{"compound": "cubic intermetallic LiPd₂Zn", "space_group": "Fm-3m, no. 225", "method": "RPA@r²SCAN", "formation energy per atom [eV atom⁻¹]": -0.60}
{"compound": "tetragonal BeAg₂GeS₄", "space_group": "I-4, no. 82", "method": "PBEsol", "remark": "doubtful: two programs disagree under PBEsol", "optical extinction coefficient at a wavelength of 589 nm": 0.383}
{"compound": "orthorhombic ordered PbGe₀.₄Sn₀.₆", "space_group": "Imm2, no. 44", "method": "PET-MAD-S 1.6 (machine-learned potential)", "K0 [GPa]": 40}
{"compound": "hexagonal intermetallic LaCu", "space_group": "P6₃/mmc, no. 194", "method": "SevenNet-l3i5 (machine-learned potential)", "remark": "doubtful: it relaxed to a cell whose proportions differ from the given one's by over 8%", "arithmetic mean of the Voigt and Reuss shear moduli [GPa]": 11.77, "Young's modulus E in the Hill approximation [GPa]": 32.48, "elastic stiffness constant C11 [GPa]": 65.99, "elastic stiffness constant C12 [GPa]": 44.51, "elastic stiffness constant C13 [GPa]": 32.63, "elastic stiffness constant C33 [GPa]": 59.30}
{"compound": "tetragonal ordered CdSe₀.₅Te₀.₅", "space_group": "P4/nmm, no. 129", "system": "uniaxially strained by -1.5% along [100]", "method": "LDA", "electronic density of states near the Fermi level (within about 0.2 eV) [states/eV per atom]": 0.386}
{"compound": "α-B", "system": "uniaxially strained by -1.6% along [11-20]", "experiment": "unstrained B (phase not stated): band gap 1.6 eV", "method": "PBEsol", "computed Eg [eV]": 1.19}
{"compound": "monoclinic C₈H₄Cl₂O₂", "space_group": "C2/c, no. 15", "method": "LDA", "computed Eg [eV]": 2.93}
{"compound": "GaAlB2As4", "space_group": "P1", "method": "PET-OMat-S (machine-learned potential)", "longitudinal wave velocity of the polycrystalline aggregate [km s⁻¹]": 5.856, "transverse wave speed cT in a polycrystalline solid [km s⁻¹]": 3.437, "Debye temperature derived from elastic moduli [K]": 427.5}